DFT results

compound	space group	functional	highest magnetic moment on any atom [μB]	spontaneous magnetization [T]	spin polarization ratio at the Fermi energy (absolute value) [%]	energy by which FM order is favored over the best competing order [meV per magnetic atom]
YFe4Ni8	I4/mmm	r2SCAN meta-GGA	2.99	1.17	54	40